Calculated properties

Task: estimate the r2SCAN on r2SCAN+rVV10 geometries result for reacted acetylacetone (enol) (turned into C6H11O2 (with CH3 from the slab, on Si)) on low-cristobalite SiO2(101) with surface Si–CH3 species at an areal density of 4.9 nm⁻² (surface coverage 0.61 nm⁻²) (remark: other products may be lower).
Answer: shift of the vacuum level by the adsorbate (relative to the adsorbate-free surface) -0.02 eV